Computed values

At the PET-MAD-S 1.6 (machine-learned potential) level, Hf3MoN4 (space group Pmn21) (+0.8% uniaxial strain along [001]) shows a mean atomic volume of 11.4 Å³ per atom.
At the PBE level, MgZnO₂ (space group R-3m, #166) shows an energy relative to the C2/m phase of 3.26 meV atom⁻¹.